{"formula": "Mn3Co2Ni7", "sg": "P2/m", "xc": "MACE-MPA-0 (machine-learned potential)", "ΔEf [eV atom⁻¹]": -0.08}
{"formula": "ZrPtS2Se2", "sg": "C2/m", "xc": "r2SCAN+rVV10", "remark": "doubtful: it includes the strain energy of another functional's geometry", "ΔEf [eV atom⁻¹]": -1.01}
{"formula": "CoNi3Ge2Si2", "sg": "Pm, No. 6", "xc": "revPBE", "remark": "doubtful: it includes the strain energy of another functional's geometry", "ΔEf [eV atom⁻¹]": -0.35}
{"formula": "CsFeMo2O8", "sg": "P-3m1", "xc": "PBE+U", "ΔEf [eV atom⁻¹]": -2.10}
{"formula": "BaFe2ZrO6", "sg": "R3", "xc": "DFT (PBE)", "ΔEf [eV atom⁻¹]": -2.17}
{"formula": "AsScSe2Te", "sg": "R3m, No. 160", "xc": "optB88-vdW", "remark": "doubtful: it includes the strain energy of another functional's geometry", "ΔEf [eV atom⁻¹]": -0.80}
{"formula": "dititanium carbide (Ti2C)", "sg": "R-3m, No. 166", "xc": "r2SCAN meta-GGA", "remark": "doubtful: it includes the strain energy of another functional's geometry", "ΔEf [eV atom⁻¹]": -0.76}
{"formula": "GeHf2O6", "sg": "C222, No. 21", "xc": "MACE-MPA-0 (machine-learned potential)", "ΔEf [eV atom⁻¹]": -2.89}
{"formula": "LuIn2GaO6", "sg": "P-6m2", "xc": "r2SCAN meta-GGA", "ΔEf [eV atom⁻¹]": -2.30}
{"formula": "SnPtTe4 (tin platinum telluride)", "sg": "P-3m1, No. 164", "xc": "PBE+D3(BJ)", "ΔEf [eV atom⁻¹]": -0.27}
{"formula": "NaCrSi2O6", "sg": "C2/c, No. 15", "xc": "PBE+U", "ΔEf [eV atom⁻¹]": -2.90}
{"formula": "2H-SiGe", "xc": "AM05", "ΔEf [eV atom⁻¹]": 0.03}
{"formula": "SnSbCl", "sg": "P3m1, No. 156", "xc": "PET-OMAD-S (machine-learned potential)", "remark": "doubtful: it relaxed to a cell whose proportions differ from the given one's by over 8%", "ΔEf [eV atom⁻¹]": -0.18}
{"formula": "SrMnPb2 intermetallic", "sg": "I4/mmm, No. 139", "xc": "PET-OMat-S (machine-learned potential)", "remark": "not the ground state", "ΔEf [eV atom⁻¹]": -0.05}
{"formula": "PbZnSeTe", "sg": "R3m, No. 160", "xc": "PET-MAD-S 1.6 (machine-learned potential)", "ΔEf [eV atom⁻¹]": -0.47}
{"formula": "MnPS3", "sg": "C2/m", "xc": "MACE-MPA-0 (machine-learned potential)", "remark": "doubtful: it includes the strain energy of another functional's geometry", "ΔEf [eV atom⁻¹]": -0.39}